With HISS, we obtain for V_N near the interfaces of SiO<sub>2</sub> on polar-terminated GaN (SiO<sub>2</sub>/GaN interface 1, gallium-polar (0001) orientation of the GaN, 1.3 Å into the GaN) (remark: one site in one model; one charge is only metastable; the defect moves or rebonds away from this site; includes a wider rearrangement of the stack; the same calculation in HSE06 missed its lab check) a thermodynamic charge-state transition energy (-1/-2) from the valence band top of GaN of 4.95 eV and a thermodynamic charge-state transition energy (-1/-3) from the valence band top of GaN of 4.78 eV.

Calculations on oxygen vacancy (V_O) in the vicinity of the Al<sub>2</sub>O<sub>3</sub>/GaN(0001) interface (interface 1: amorphous Al<sub>2</sub>O<sub>3</sub> on the (0001) Ga-terminated face of GaN, site 1.1 Å into the Al<sub>2</sub>O<sub>3</sub>, bonded to 2 Al + 1 Ga) with HSE06 (remark: one site in one model; includes a wider rearrangement of the stack; a lower structure may be missing; this method missed its lab check) yield a thermodynamic charge-state transition energy (+2/0) from the valence band top of GaN of 2.45 eV, a (+2/0) charge transition level below the CBM of GaN of 0.76 eV, an E<sub>t</sub> − E<sub>v</sub> (+2/0), a-Al<sub>2</sub>O<sub>3</sub> of 2.99 eV and a separation between the amorphous Al<sub>2</sub>O<sub>3</sub> conduction-band edge and the +2/0 trap level, E<sub>C</sub> − E<sub>t</sub> of 2.45 eV.

Calculations on an N vacancy with added F near the interface of pseudomorphic Al0.25Ga0.75N on GaN(0001) (Al<sub>0.25</sub>Ga<sub>0.75</sub>N/GaN interface 1, gallium-polar (0001) orientation of the GaN, 1.6 Å into the GaN) with HSE06 (remark: one site in one model; a metastable level; this method missed its lab check) yield a thermodynamic charge-state transition energy (+2/+1) from the valence band top of GaN of 2.90 eV and a thermodynamic charge-state transition energy (+1/0) from the valence band top of GaN of 2.45 eV.

Calculations on V_N near the interfaces of Si<sub>3</sub>N<sub>4</sub> on polar-terminated GaN (GaN(0001)/a-Si<sub>3</sub>N<sub>4</sub>, Ga face, interface 1, 1.5 Å into a-Si<sub>3</sub>N<sub>4</sub>, site coordinated by 1 Ga + 2 Si) with HISS (remark: one site in one model; a metastable level in HSE06; the defect moves or rebonds away from this site; the same calculation in HSE06 missed its lab check) yield a thermodynamic charge-state transition energy (+1/0) from the valence band top of GaN of 3.07 eV and a thermodynamic charge-state transition energy (0/-1) from the valence band top of GaN of 2.37 eV.

With HISS, we obtain for an H interstitial defect near the Al<sub>2</sub>SiO<sub>5</sub>–GaN(0001) interface (5.1 Å into the GaN from interface 2, the N face, (000-1), of GaN against Al2SiO5, bonded to 1 Ga + 1 N at charge +1, bonded to 3 Ga at charge -1) (remark: one site in one model; the same calculation in HSE06 missed its lab check) a thermodynamic charge-state transition energy (+1/-1) from the valence band top of GaN of 3.22 eV.